GaAlBAs3 (Imm2), (100) surface, 3.8 Å film by HISS (remark: doubtful: it includes the strain energy of another functional's geometry) -> surface energy σ 0.6 J/m2